Computed values

KSrP in P-62m was studied in r²SCAN+rVV10, where its formation energy equals -0.83 eV per atom.
Li11Si6As5Te22 in C2 was studied in r²SCAN+rVV10, where its formation energy equals -0.41 eV per atom.